DFT results

YAl(BO3)2 (R-3) | an estimate of Ce³⁺'s light (r2SCAN+U ΔSCF and a learned potential's force constants, scaled to measurement) | estimated Ce³⁺ 5d–4f photoluminescence (PL) energy 3.60 eV
Gd2Si2O7 (P21/c, monoclinic) | an estimate of Ce³⁺'s light (r2SCAN+U ΔSCF and a learned potential's force constants, scaled to measurement) | estimated Ce³⁺ 5d–4f photoluminescence (PL) energy 3.16 eV
Gd2B4O9 (P-1) | an estimate of Ce³⁺'s light (r2SCAN+U ΔSCF and a learned potential's force constants, scaled to measurement) | estimated Ce³⁺ 5d–4f photoluminescence (PL) energy 3.67 eV